Calculated properties

I⁺ fragment ion production via e⁻ + CoI2 → CoI + I⁺ + 2e⁻ in the gas phase
functional: PBE0-D3(BJ)//ωB97X-D3(BJ)
remark: not checked against measurements; includes a large, rough spin-orbit shift
thermochemical threshold at 0 K: 13.36 eV